compound	case	method	remark	removal energy (at the easiest site found, with any ligands taken from the surface) [eV]
HBr-adsorbed Si(100) (θ = 5.1 HBr/nm², clean starting surface: p(2×2), buckled dimers)	removal of one surface atom as SiHBr(g), 1.18 nm² slab cell	RPBE//r2SCAN+rVV10	not checked against measurements; a rebuilt layer, which a real surface needn't reach; an upper bound	2.78
clean Al(110) surface after uptake of 17.8 Br atoms/nm²	removal of one surface atom as AlBr2(g), 0.90 nm² slab cell	r2SCAN+rVV10	not checked against measurements; a rebuilt layer, which a real surface needn't reach; an upper bound	1.14
originally adsorbate-free amorphous InGaZnO<sub>4</sub> following oxygen-to-chlorine exchange (7.7 O removed per nm², 2 Cl added per O removed)	removal of one surface atom as ZnCl2(g), 1.16 nm² slab cell	r2SCAN+rVV10	not checked against measurements; a rebuilt layer, which a real surface needn't reach; an upper bound; one patch of a glass that a learned potential made	1.31
F-substituted m-HfO<sub>2</sub>(-111), initially bare, with 10.7 O per nm² removed and 2 F added for each	removal of one surface atom as HfF4(g), 1.31 nm² slab cell	r2SCAN+rVV10	not checked against measurements; a rebuilt layer, which a real surface needn't reach; an upper bound	3.48